Calculated properties

BiScNa2Sb in P4/nmm, No. 129, 0.5 GPa by GGA-PBEsol => a-axis length 4.211 Å, c lattice constant 16.72 Å, density ρ 4.724 g cm⁻³, mean NN distance 3.022 Å, min. Bi–1NN distance 2.991 Å, distance from Bi to its farthest first-shell neighbor 3.446 Å
Mg3HgO4 in Cmmm by GW (G0W0 from PBEsol) => computed smallest valence-to-conduction band gap at the same k-point 2.235 eV
HgTi2N2 in P4mm, No. 99 by GGA-PBEsol => density of states within about 0.2 eV of the Fermi energy 0.467 states/eV per atom
Zn4CdMgS6 in R3m, No. 160 by DFT-LDA => E_f -0.94 eV atom⁻¹